First-principles data

Hf(CH3O)(MeCp)2(CH2) adsorbed on Si-terminated HfSi(210) (axes b < c < a) by rev-vdW-DF2 (remark: this method missed its lab check) → formation energy w.r.t. Hf(s) + CH4(g) + H2O(g) + H2(g) 9.26 eV
cyclo[CH2CHCHCHCHCH]* on Mo(110) by r2SCAN+rVV10//rev-vdW-DF2 (remark: the same calculation in rev-vdW-DF2 missed its lab check) → ΔEf [CH4(g)/H2(g) reference] 4.53 eV
interstitial F in amorphous In-Ga-Zn oxide (In:Ga:Zn = 1:2:1), at a site where it rests at charge -1 as a fluoride ion, with F bonded to In at 2.12 Å, Zn at 2.14 Å, Zn at 2.31 Å, Fermi level at the conduction band minimum, against ½F2 by r2SCAN (remark: a learned potential made the glass; not checked against measurements; one site in one model) → formation energy of the defect in the -1 charge state -3.28 eV
tmm adsorbed on Ru(0001), tmm: trimethylenemethane by r2SCAN+rVV10//rev-vdW-DF2 (remark: the same calculation in rev-vdW-DF2 missed its lab check) → ΔEf [CH4(g)/H2(g) reference] 2.30 eV
one H substituting for O in amorphous InGaZnO4, mean over 3 sites with 2 In + 1 Ga + 1 Zn around the site, Fermi level at the conduction band minimum, against ½O2 and ½H2 by HSE06 (remark: a learned potential made the glass; not checked against measurements) → formation energy of the defect in the +1 charge state 3.26 eV
Cl dopant at the O site of amorphous Ga-Zn-O with cation ratio Ga:Zn = 1:5, at an O site originally bonded to Zn at 1.90 Å, Zn at 1.95 Å, Zn at 1.99 Å, Zn at 2.06 Å, Fermi level at the conduction band minimum, against ½Cl2 and ½O2 by HISS (remark: a learned potential made the glass; not checked against measurements; one site in one model) → formation energy of the defect in the +1 charge state 2.18 eV
single N-for-O substitution in an amorphous oxide with cation composition In:Ga:Zn = 3:2:1, at an O site originally bonded to Ga at 1.91 Å, In at 2.17 Å, In at 2.21 Å, Zn at 2.24 Å, Fermi level at the conduction band minimum, against ½N2 and ½O2 by HSE06 (remark: a learned potential made the glass; not checked against measurements, and a related check on crystals missed; one site in one model) → formation energy of the defect in the +1 charge state 5.73 eV, formation energy of the defect in the -1 charge state 3.81 eV
cyclo[CH2CHCHCHCHCH]* on Cu(111) by optB88-vdW//rev-vdW-DF2 (remark: the same calculation in rev-vdW-DF2 missed its lab check) → ΔEf [CH4(g)/H2(g) reference] 6.07 eV
Hf(NH2)Br on Hf/N-terminated HfN(100) by rev-vdW-DF2 (remark: this method missed its lab check; the program warned about an electronic state) → formation energy w.r.t. Hf(s) + HBr(g) + NH3(g) + H2(g) -3.43 eV
CH2 adsorbate on a Sc/Si-terminated ScSi(010) slab (bulk axes c < a < b) by r2SCAN+rVV10//rev-vdW-DF2 (remark: the same calculation in rev-vdW-DF2 missed its lab check; the program warned about an electronic state) → ΔEf [CH4(g)/H2(g) reference] 1.21 eV
CH3C(C)CH adsorbed on the N-terminated (10-11) surface of ε-TaN by rev-vdW-DF2 (remark: this method missed its lab check) → ΔEf [CH4(g)/H2(g) reference] 3.13 eV
RhCl adsorbed on Rh(111) precovered with 15.9 Si per nm², 1.01 nm² cell by RPBE//rev-vdW-DF2 (remark: the same calculation in rev-vdW-DF2 missed its lab check on clean surfaces) → formation energy relative to Rh(s), HCl(g) and H2(g) -1.32 eV, adsorption energy relative to that on the clean surface (positive = destabilized) -1.86 eV
single N-for-O substitution in an amorphous oxide with cation composition In:Ga:Zn = 4:2:3, mean over sites, Fermi level at the conduction band minimum, against ½N2 and ½O2 by HSE06 (remark: a learned potential made the glass; not checked against measurements, and a related check on crystals missed) → formation energy of the defect in the +1 charge state 5.49 eV, formation energy of the defect in the -1 charge state 3.99 eV
SiClI adsorbed on Ni/Si-terminated NiSi(111) by RPBE//rev-vdW-DF2 (remark: the same calculation in rev-vdW-DF2 missed its lab check; the surface itself rearranges; a bond is so stretched that an adsorbate may be little more than its pieces; some starts fell apart, so it may be short-lived) → formation energy relative to HCl(g), SiH4(g), HI(g) and H2(g) -1.80 eV
IrO(Me-amd) adsorbed on the Ir(111) surface, Me-amd: N,N'-dimethylacetamidinate by rev-vdW-DF2 (remark: this method missed its lab check) → formation energy relative to Ir(s), CH4(g), NH3(g), H2O(g) and H2(g) 4.38 eV
H_i near the SiO2/4H-SiC interface, polar (0001) and (000-1) faces, 2.0 Å into the amorphous SiO2 from interface 2, the C face, (000-1), of 4H-SiC against SiO2, bonded to 1 O at charge +1, bonded to 1 C at charge -1, Fermi level at the VBM of 4H-SiC, against H2 molecules by HSE06 (remark: one site in one model; not checked against measurements) → formation energy, charge state +1 -0.82 eV
interstitial O in amorphous In-Ga oxide (In:Ga = 1:1), at a site where it rests at charge 0 as a peroxide ion, with O bonded to Ga at 1.97 Å, In at 2.23 Å, In at 2.53 Å, and O bonded to Ga at 1.85 Å, In at 2.34 Å, Fermi level at the conduction band minimum, against ½O2 by DD-PBE0 (remark: a learned potential made the glass; not checked against measurements, and a related check on crystals missed; a single hole may be bound too weakly; one site in one model) → formation energy of the defect in the -1 charge state 0.31 eV
CH3N(C)CH2CCH* on Ni(111) by optB88-vdW//rev-vdW-DF2 (remark: the same calculation in rev-vdW-DF2 missed its lab check) → formation energy referenced to gas-phase CH4, NH3 and H2 4.89 eV
interstitially incorporated O2 molecule in amorphous indium-zinc oxide (In:Zn molar ratio of 1:5), mean over sites beside voids, Fermi level at the conduction band minimum, against O2 gas by r2SCAN (remark: a learned potential made the glass; not checked against measurements, and a related check on crystals missed; without dispersion) → formation energy of the defect in the -1 charge state 0.34 eV, formation energy of the defect in the -2 charge state 0.23 eV
single F-for-O substitution in an amorphous oxide with cation composition In:Ga:Zn = 3:1:2, at an O site originally bonded to Ga at 1.80 Å, In at 2.07 Å, In at 2.24 Å, Fermi level at the conduction band minimum, against ½F2 and ½O2 by HSE06 (remark: a learned potential made the glass; not checked against measurements; one site in one model) → formation energy of the defect in the +1 charge state -1.24 eV
CH3CHCH on Si-terminated NiSi2(111) by rev-vdW-DF2 (remark: this method missed its lab check) → ΔEf [CH4(g)/H2(g) reference] 2.35 eV
Sc(CH3C(CH2)CH3)I2 adsorbed on Al/Sc-terminated Al3Sc(111) by r2SCAN+rVV10//rev-vdW-DF2 (remark: the same calculation in rev-vdW-DF2 missed its lab check) → formation energy w.r.t. Sc(s) + CH4(g) + HI(g) + H2(g) -2.83 eV
CH3C on N/Ti-terminated TiN(100) by r2SCAN+rVV10//rev-vdW-DF2 (remark: the same calculation in rev-vdW-DF2 missed its lab check) → ΔEf [CH4(g)/H2(g) reference] 3.13 eV
a-In-Ga-O (In:Ga = 2:1) containing an Cl_i defect, at a site where it rests at charge -1 as a chloride ion, with Cl bonded to In at 2.51 Å, In at 2.53 Å, Fermi level at the conduction band minimum, against ½Cl2 by DD-PBE0 (remark: a learned potential made the glass; not checked against measurements; one site in one model) → formation energy of the defect in the -1 charge state -0.20 eV